First-principles data

| Compound | Symmetry | Theory | Transverse sound velocity v_t of the polycrystalline aggregate [km/s] | Debye characteristic temperature from elastic data [K] |
|---|---|---|---|---|
| monoclinic ZnCdHg2SeS2Te | No. 6 | PET-OMat-S (machine-learned potential) | 1.586 | 174.3 |
| orthorhombic Sc3Ir3Co3AlIn2 | No. 44 | PET-OMat-S (machine-learned potential) | 2.608 | 347.8 |
| CsRbCdZnF6 | F-43m | PET-MAD-S 1.6 (machine-learned potential) | 2.435 | 322.6 |
| rhombohedral Ca2Co3Zn | No. 166 | GGA-PBEsol | 2.563 | 342.3 |
| monoclinic Pd3Pt3Ag2 | No. 12 | GGA-PBEsol | 2.103 | 284.9 |
| monoclinic AlGaO3 | - | GGA-PBEsol | 4.221 | 649.2 |
| Sc4S3O3 | C2 | GGA-PBEsol | 3.900 | 506.1 |
| monoclinic Sn3Ge3SeS3Te2 | No. 8 | GGA-PBEsol | 1.962 | 223.6 |
| tetragonal CsRbTeF4Br2 | No. 119 | HSE06 hybrid DFT | 1.030 | 110.3 |
| orthorhombic Cs4CuAu2Ag | No. 25 | MACE-MPA-0 (machine-learned potential) | 1.026 | 97.13 |
| monoclinic La6P2SeS3 | No. 5 | PET-OMAD-S (machine-learned potential) | 2.135 | 241.4 |
| monoclinic Ag2Au2SnPbO4 | No. 5 | MACE-MPA-0 (machine-learned potential) | 1.138 | 145.2 |
| monoclinic SiGe3O8 | No. 5 | r2SCAN meta-GGA | 2.811 | 372.1 |
| orthorhombic Sc4InN5 | No. 71 | r2SCAN meta-GGA | 5.306 | 769.0 |
| monoclinic LiTl4Br3I2 | No. 12 | HSE06 hybrid DFT | 0.973 | 95.04 |
| Cu2InBTe2Se2 | P1 | PET-MAD-S 1.6 (machine-learned potential) | 2.193 | 256.2 |